First-principles data

Q: What does r²SCAN give for hexagonal As2NbSc [P6_3/mmc] (non-spin-polarized)?
A: The volume is 18.9 Å³ per atom.